First-principles data

crystal & space group & system & theory & remark & formation energy from the elements [eV/atom] \\
\hline
YScGe2 & Pmc21 & - & r²SCAN & - & -0.9 \\
Cd2Hg3STe4 & Cm & - & optPBE-vdW & doubtful: it includes the strain energy of another functional's geometry & -0.2 \\
cubic Al6ScZr & Fm-3m, No. 225 & - & MACE-MPA-0 (machine-learned potential) & - & -0.5 \\
orthorhombic ordered LaAl0.5Ga0.5 & Cmcm, No. 63 & - & r²SCAN & - & -0.6 \\
monoclinic SnWS4 & Cm, No. 8 & - & rVV10 & - & -0.4 \\
monoclinic Hf3Sc2YC3N3 & Cm, No. 8 & - & GGA-PBEsol & - & -1.4 \\
trigonal MoTaSi2C4 & P3m1, No. 156 & - & HSE & doubtful: it includes the strain energy of another functional's geometry & 0.1 \\
orthorhombic PbCdCs2 & Cmcm, No. 63 & - & HSE & - & -0.2 \\
InAlTe3 & Cc & - & GGA-PBEsol & - & -0.3 \\
hexagonal BiSnCs & P63mc, No. 186 & - & optB86b-vdW & doubtful: it includes the strain energy of another functional's geometry & -0.3 \\
tetragonal Ga4Ti2Dy & I4/mmm, No. 139 & - & BEEF-vdW & doubtful: it includes the strain energy of another functional's geometry & -0.5 \\
tetragonal Sn4CoFe3La4N4 & I-42m, No. 121 & - & GGA-PBEsol & - & -0.6 \\
trigonal PtSeTe & P-3m1, No. 164 & two-dimensional crystal, number of layers: 1 & LDA & doubtful: it includes the strain energy of another functional's geometry & -0.3 \\
rhombohedral Ga2Zn2Pt2Mg & R-3m, No. 166 & - & r2SCAN+D3(BJ)-ATM & doubtful: it includes the strain energy of another functional's geometry & -0.6 \\
rhombohedral NiCo2Ru & R3m, No. 160 & - & HSE & doubtful: it includes the strain energy of another functional's geometry & 0.1 \\
orthorhombic Mn5Ge & Cmmm, No. 65 & - & r²SCAN & doubtful: it includes the strain energy of another functional's geometry & 0.1 \\